Calculated properties

Within DFT (r2SCAN), Mg7Ag [I4/mmm] is found to have a nearest neighbours (Mg–Ag) of 3.02 Å and a nearest neighbours (Mg–Mg) of 3.02 Å.
the lutetium fluoride LuF₃ [P-3m1] was studied in DFT (r2SCAN), where its nearest neighbours (Lu–F) equals 2.13 Å.
Within DFT (r2SCAN), KVOF4 [P21/c] is found to have a nearest neighbours (V–O) of 1.57 Å, a nearest neighbours (V–F) of 1.80 Å and a nearest neighbours (K–F) of 2.69 Å.
Within r2SCAN+U, the lead copper manganese chloride PbCu₂MnCl₆ [R-3] is found to have a nearest neighbours (Cu–Cl) of 2.23 Å, a nearest neighbours (Mn–Cl) of 2.55 Å and a nearest neighbours (Pb–Cl) of 2.90 Å.
Within r2SCAN+rVV10, C3H13CaO11P [P21] is found to have a nearest neighbours (H–O) of 0.97 Å, a nearest neighbours (H–C) of 1.09 Å, a nearest neighbours (C–O) of 1.26 Å, a nearest neighbours (P–O) of 1.49 Å and a nearest neighbours (Ca–O) of 2.26 Å.
the lithium cobalt chromium oxide Li₄CoCrO₆ [C2] was studied in r2SCAN+U, where its nearest neighbours (Cr–O) equals 1.83 Å, its nearest neighbours (Co–O) equals 1.85 Å and its nearest neighbours (Li–O) equals 2.01 Å.
Within r2SCAN+rVV10, C28H30N4O14S2 [P-1] is found to have a nearest neighbours (H–O) of 0.98 Å, a nearest neighbours (H–N) of 1.03 Å, a nearest neighbours (C–H) of 1.08 Å, a nearest neighbours (C–O) of 1.24 Å, a nearest neighbours (C–N) of 1.33 Å and a nearest neighbours (C–C) of 1.36 Å.
C11H11ClN5O7Re [P-1] was studied in r2SCAN+rVV10, where its nearest neighbours (N–H) equals 1.02 Å, its nearest neighbours (C–H) equals 1.07 Å, its nearest neighbours (C–N) equals 1.15 Å, its nearest neighbours (C–O) equals 1.15 Å, its nearest neighbours (O–Cl) equals 1.44 Å and its nearest neighbours (Re–C) equals 1.91 Å.
Within DFT (r2SCAN), Hf3NiC [Cmcm] is found to have a nearest neighbours (Hf–C) of 2.27 Å and a nearest neighbours (Hf–Ni) of 2.62 Å.
Within DFT (r2SCAN), the Y-Ni-Pt compound Y₃NiPt₂ [P2₁/m] is found to have a nearest neighbours (Ni–Pt) of 2.69 Å and a nearest neighbours (Y–Pt) of 2.86 Å.
Within DFT (r2SCAN), the zirconium gold antimonide Zr₆AuSb₂ [P-62m] is found to have a nearest neighbours (Zr–Au) of 2.74 Å and a nearest neighbours (Zr–Sb) of 2.97 Å.
Within r2SCAN+rVV10, C₆H₁₆Cl₄CoN₂ [C2/c] is found to have a nearest neighbours (N–H) of 1.03 Å, a nearest neighbours (H–C) of 1.09 Å, a nearest neighbours (H–Cl) of 2.12 Å and a nearest neighbours (Co–Cl) of 2.25 Å.